DFT results

According to revTPSS, germanium (Ge) [C2/m, monoclinic] (under an applied pressure of 1.5 GPa) (remark: doubtful: it includes the strain energy of another functional's geometry) has an enthalpy relative to the diamond structure of 120.4 meV/atom.